Calculated properties

Au1 Cu1 Zn4 (C2/m, No. 12) was studied in HSE06 hybrid DFT, where its calculated band gap equals 0.00 eV.
ScSbFe2O6 (R3) was studied in DFT (PBEsol) (remark: not the ground state), where its calculated band gap equals 0.00 eV.
Within DD-r2SCANH, C6 Si5 Ti1 (R3, No. 146) is found to have a calculated band gap of 2.81 eV.
Co1 Ni1 (Pm$\bar{3}$m, No. 221) was studied in HSE06 hybrid DFT, where its calculated band gap equals 0.00 eV.
S1 Sr3 Te2 (C2/m, No. 12) was studied in HSE06 hybrid DFT, where its calculated band gap equals 2.44 eV.
Ag1 In3 (P4/mmm, No. 123) was studied in HSEsol+SOC, where its calculated band gap equals 0.00 eV.
Within HISS, In3 Ru1 (P4$_{2}$/mnm, No. 136) (+2.4% uniaxial strain along [110], other dimensions held) is found to have a calculated band gap of 0.56 eV.
Cl3 I1 Mg1 Rb2 (Immm, No. 71) was studied in AK13, where its calculated band gap equals 6.10 eV.